Simulation summary

crystal & symmetry & case & method & volume per atom [Å^3/atom] \\
\hline
orthorhombic Sc$_{2}$InN$_{3}$ & Immm, No. 71 & uniaxially strained by -3.6% along [100] & DFT-LDA & 11.2 \\